DFT results

Calculations on a Hf atom (bonded to 7 O at 2.04 to 2.43 Å; 2.5 Å from the defect's centre; 0.7 Å into the monoclinic HfO2 from the interface) at interstitial H (charge +1; 0.4 Å into the amorphous SiO2 from the interface) in a stack of monoclinic HfO2(001) on amorphous SiO2 with HSE06 hybrid DFT (remark: one small model of the interface) yield a ground-state Hf partial charge from intrinsic atomic orbitals of 1.67 e.